First-principles data

bare TiN(100), H2 adsorbed on a full inhibitor layer of 1,2,4-triazole (bound by triazole → C2H2N3* + ½ H2; 5.6 per nm²), 1.78 nm² cell, gas at 10 Pa
functional: transition-state theory on r2SCAN+rVV10
remark: this method missed its lab check on layers' densities and losses
log10 of the equilibrium fractional coverage by the intact molecule at 250 °C, ignoring reactions: -7.9

amorphous HfO2 with 6.7 OH per nm², HfCl4 adsorbed on a full inhibitor layer of pivalic acid (bound by tBuCOOH + OH* → C5H9O2* + H2O; 3.3 per nm²), less one molecule per cell,, 1.19 nm² cell, gas at 10 Pa
functional: transition-state theory on HSE06-D3(BJ)//r2SCAN+rVV10
remark: not checked against measurements; one patch of a glass that a learned potential made; with estimated vibrations
log10 of the equilibrium fractional coverage by the intact molecule at 250 °C, ignoring reactions: 0.0